Al at the Σ5 (210)[001] symmetric tilt grain boundary of Rh (fcc), occupying Rh lattice sites, 6.19 solutes per nm² by r2SCAN => minimum Al-Rh distance 2.34 Å, Bader charge of the Al solute 2.08 e, change in grain boundary normal expansion with respect to the clean boundary -0.13 Å
Ru(0001) + (2×2)-O_hcp at θ = 1/4, reaction RuCp2 → C10H9Ru* + H* (by C-H scission, on the surface's metal atoms; RuCp2 = bis(cyclopentadienyl)ruthenium), surface cell area 1.01 nm², p = 10 Pa by transition-state theory on r²SCAN+rVV10 (remark: this method missed its lab check on sticking probabilities; assumes that the H is carried off) => log10(net TOF / s⁻¹) at 150 °C, without competing reactions 4.2, log10(net TOF / s⁻¹) at 250 °C, without competing reactions 4.2, log10(net TOF / s⁻¹) at 350 °C, without competing reactions 4.1, log10(net TOF / s⁻¹) at 450 °C, without competing reactions 4.1
clean Si0.75Ge0.25(001)-2×1, reaction BH3(g) → BH2* + H* (dissociative adsorption) at the two atoms of one dimer (bare Si and bare Si), 2.41 nm² cell by r²SCAN+rVV10 (remark: one random arrangement of the alloy) => zero-point vibrational contribution to the activation energy out of the adsorbed precursor state -0.05 eV, ZPE correction to the transition state energy, referenced to the separated reactants 0.06 eV, ZPE(adsorbed state before reaction) − ZPE(separated reactants) 0.10 eV, ZPE correction to the reaction energy, separated reactants → product 0.07 eV
substrate-free ultrathin film of anatase-type TiO2 (parent space group I41/amd, (001) orientation, 6 cation layers), 2×2 slab model with a 57 Å² cross section, 6 H2O added to each of its two faces by one-shot HSE06 on r²SCAN+rVV10 orbitals and geometries (remark: not checked against measurements; some molecules are loosely bound and turn easily; sensitive to the arrangement of H; the k-mesh can miss a band edge) => surface ionization potential on the side where the vacuum level lies higher 6.91 eV, ionisation energy I measured to the lower of the slab's two vacuum levels 6.84 eV
gaseous Te(OH), name: hydroxotellurium by binary-encounter-Bethe (BEB) theory on Hartree-Fock orbitals with an ωB97M-V threshold (remark: not checked against measurements) => electron-impact TICS at 70 eV 6.70 Å², electron-impact TICS at 100 eV 6.31 Å², electron-impact TICS at 200 eV 4.83 Å², electron-impact TICS at 500 eV 2.77 Å², electron-impact TICS at 1000 eV 1.66 Å²
an isolated pair of neutral He and Ca atoms, lowest electronic state found, head-on collision, by centre-of-mass energy by scalar-relativistic ωB97M-V (remark: not checked against measurements) => r_min at 1000 eV 0.2022 Å, r_min at 3000 eV 0.1027 Å
interstitial H in amorphous InGaZnO4 of low density (5.24 g/cm³), charge -1, with H bonded to Ga at 1.58 Å, and 2.30 Å from the nearest O by r2SCAN (remark: a learned potential made the glass; this method's wavenumbers just missed their lab check) => highest harmonic vibrational frequency of H 1835 cm-1, Bader atomic charge of H -0.43 e
gaseous WBr4S in the saturated vapor over solid W2Br8S2, molecular solid, P21/c, 2 f.u. per primitive cell by PBE0-D4//rev-vdW-DF2 (remark: the same calculation in rev-vdW-DF2 missed its lab check on differences between like compounds; melting and decomposition are ignored; the crystal's vibrations may need more k-points) => mole fraction at the temperature giving a vapor pressure of 1 Torr 1
GaF3(01-12) at its fivefold site, reaction Ga* + F* + H(Me2amd)(g) → Ga(Me2amd)* + HF(g) (Me2amd = N,N'-dimethylacetamidinate) at a top Ga atom (originally bonded to 5 F), 2.01 nm² cell by RPBE//r²SCAN+rVV10 (remark: not checked against measurements) => ligand-uptake reaction energy -0.29 eV
electron-impact fragmentation of InO(OH) gas into the cation In(OH)⁺ and the atomic anion O⁻ by B2GP-PLYP-D3(BJ)//ωB97X-D3(BJ) (remark: not checked against measurements) => thermochemical threshold Eth(0 K) 10.12 eV
the reaction Ni(NO)* → Ni* + NO* on Ni(111) by rev-vdW-DF2 (remark: this method missed its lab check; a ligand is bound by another atom than usual) => activation barrier relative to the adsorbed reactant 0.19 eV
CH3O* dissociation to HCHO* + H* at the (111) surface of copper by harmonic transition-state theory on r²SCAN+rVV10//rev-vdW-DF2 (remark: the same calculation in rev-vdW-DF2 missed its lab check on barriers) => base-10 logarithm of the forward reaction rate constant in s⁻¹ at 200 °C 1.1, base-10 logarithm of the forward reaction rate constant in s⁻¹ at 300 °C 3.3, base-10 logarithm of the forward reaction rate constant in s⁻¹ at 400 °C 4.8, lg(k_rev/s⁻¹) at 300 °C, site-normalised, unit coverages 10.1
H-covered Si(100)-p(2×1) with all dimers doubly occupied (one H per dimer Si), Si atom (in Cl3Si; bonded to 3 Cl, and to Si of the surface) of the adsorbed product of the step Si-H* + SiCl4 → Si-SiCl3* + HCl, surface coverage 0.85 nm⁻² by r²SCAN+rVV10 (remark: the product may have lower forms) => r(Si-Cl) 2.05 Å, silicon–silicon bond length to the surface 2.32 Å, height h above the top non-H atom of the adsorbate-free slab 2.2 Å
first transition state in the aqueous cleavage of the Si-P bond of SiH2(OH)-PH2 (a cluster model of phosphorus-doped silicon) by water, 3 further explicit waters, in pure water, associative path; at this point: Si-O forms and 3 H transfers by B3LYP-D4/C-PCM => Si-P bond distance (bond to the leaving group) 2.300 Å, unsigned wavenumber of the imaginary mode 514 cm-1, forming Si–O bond distance 1.785 Å, attack angle relative to the bond to the leaving group 92 degrees
interstitial hydrogen near the interface between amorphous HfO2 and the underlying amorphous SiO2, site in a-HfO2 at 5.5 Å from interface no. 2, bound to 1 O in the +2 state and to 3 Hf in the -1 state by r2SCAN (remark: one site in one model; the H stays a proton, with its electrons on the stack's own atoms; a charge may be bound only by the small cell; the same calculation in HSE06 missed its lab check) => effective Hubbard correlation energy U of the defect at charge +1 5.89 eV
amorphous In-Ga-Zn-O (In:Ga:Zn = 3:2:1), Zn atom (neighbours O at 1.93, 1.99, 2.01 and 2.12 Å; H at 1.68 Å; nearest metal In at 3.06 Å; 1.68 Å from the defect) at interstitial H (charge 0; as H on metal; nearest metals Zn at 1.7 Å, Ga at 2.5 Å, In at 2.8 Å, Ga at 2.9 Å and In at 2.9 Å) by HSE06 on r²SCAN geometries (remark: a learned potential made the glass; this form is never the stable one in HSE06) => s-channel spin population in the atom's projector augmented-wave sphere -0.014 electrons, l = 1 projected spin population in the atom's PAW augmentation sphere 0.003 electrons, spin-up minus spin-down d occupation in the atom's PAW sphere 0.093 electrons